Calculated properties

When WCaSrO5 in P212121, no. 19 is calculated with DFT-r2SCAN, the magnetic moment is 0.0 μB per atom. When Bi2GeSe5 in Pnma is calculated with r2SCAN+rVV10, the density is 6.84 g/cm³, the energy above competing phases is 19 meV/atom and the cohesive energy is 3.20 eV/atom. When ilmenite-type zinc metagermanate in R-3, no. 148 is calculated with the RPA on the bulk modulus (on r2SCAN's orbitals), the bulk modulus by the RPA is 195 GPa. When RuCrTe3 in Pmn21, no. 31 is calculated with r2SCAN+rVV10, the density is 7.78 g/cm³, the energy above competing phases is 58 meV/atom, the cohesive energy is 3.95 eV/atom and the states at Fermi level is 0.21 per eV per atom. We ran r2SCAN+rVV10 on TiK2O2S in Cmcm, no. 63 (temperature: 300) and found that its lattice thermal conductivity along c at 300 K by the Boltzmann equation in r2SCAN is 6.41 W/(m K). We ran r2SCAN+rVV10 on AlZn2Co2 in I4/mmm, no. 139 and found that its magnetic moment is 0.0 μB per atom. When Cs7TlMg4CoMn3C24N24 in R3m, no. 160 is calculated with DFT-r2SCAN, the density is 3.03 g/cm³, the energy above competing phases is 74 meV/atom, the cohesive energy is 5.42 eV/atom and the states at Fermi level is 0.23 per eV per atom. We ran DFT-r2SCAN on Sr(OH)2 in Aea2 and found that its volume is 12 Å³ per atom. When Pb2Ra5Te4 in R-3m, no. 166 is calculated with DFT-r2SCAN, the density is 6.77 g/cm³, the energy above competing phases is 31 meV/atom, the cohesive energy is 3.58 eV/atom and the states at Fermi level is 0.04 per eV per atom. When Mn3ScP3 in Cmc21, no. 36 is calculated with r2SCAN+rVV10, the calculated band gap is 0.0 eV. We ran DFT-r2SCAN on Cu3Mn in Pm-3m, no. 221 and found that its magnetic moment is 0.0 μB per atom. When Cu3PSe2S2 in Pmn21, no. 31 is calculated with TASK, the calculated excess of the least direct gap over the band gap in TASK is 0.02 eV.